Simulation summary

[WC] CsRbZnSe (space group #216): mh* (harmonic average over directions) = 0.880 m₀, Voigt–Reuss–Hill shear modulus = 7.44 GPa, modulus of elasticity (Hill average) = 20.32 GPa, transverse wave speed cT in a polycrystalline solid = 1.274 km/s, ΘD (elastic) = 133.4 K
[DFT-PBEsol] Nb2RuNi (space group #123): atomic volume = 14.6 Å3/atom
[DFT-PBEsol] Rb2NaRhI6 (space group #164): mean high-frequency relative permittivity = 4.154, direction-averaged n(0) = 2.038
[hybrid DFT (HSE06)] WTi2Ru5 (space group Fmm2), on the lattice of WMo2Ru5: theoretical energy band gap = 0.00 eV
[r2SCAN+D4] CdMgSSe (space group #115): CBM effective mass = 0.20 m₀
[DFT (r2SCAN)] Fe6ZnSi (space group #123), in the unit cell of Fe6SnSi (remark: doubtful: it relaxed to a cell whose proportions differ from the given one's by over 8%): density of states within about 0.2 eV of the Fermi energy = 0.567 states/eV per atom, DOS spin polarization near EF = -34.41 %, largest on-site spin moment = 2.741 Bohr magnetons
[r2SCAN0+SOC] MgPbSn2Te4 (space group #10): theoretical energy band gap = 0.61 eV
[GW (G0W0@r2SCAN)] AlP (space group #136), uniaxial strain ε = -1.5% along [001]: theoretical minimum direct band gap = 3.151 eV; vs lab value: unstrained AlP (zincblende, F-43m): smallest direct gap = 3.62 eV (298 K)
[DFT-PBEsol] AgHg2InSe4 (space group #121): bulk modulus B0 = 53 GPa
[DFT (LDA)] ZnAl2B6 (space group #191): density of states within about 0.2 eV of the Fermi energy = 0.104 states/eV per atom
[DFT (r2SCAN)] Y4BiAsO4 (space group #65): atomic volume = 19.2 Å3/atom
[DFT (r2SCAN)] BeZnO2 (space group #122): atomic volume = 9.0 Å3/atom
[GFN1-xTB (tight binding)] ordered AlP0.8Sb0.2 (space group #82), (001) in-plane biaxial strain of -1.5%: atomic volume = 21.5 Å3/atom
[DFT-PBEsol] ZnPt2In (space group #25): atomic volume = 15.8 Å3/atom
[DFT (r2SCAN)] Rb2CaCd2O4 (space group #12): lowest zone-center optical phonon frequency (negative if imaginary) = 68.87 cm-1, mean high-frequency relative permittivity = 3.594, direction-averaged n(0) = 1.896
[LAK] NaAgTe (space group #194): atomic volume = 28.3 Å3/atom